First-principles data

Pt2SrGe2 in I4/mmm, tetragonal | PBE | magnetic moment: 0.00 Bohr magnetons per atom